The (102) surface of stannite CuZn2InS4 (I-42m) was studied in the study of adsorption in HSE06+D4 (starting from r2SCAN's structures), where its E_ads(O) − E_ads(S) (HSE06+D4) equals 1.865 eV.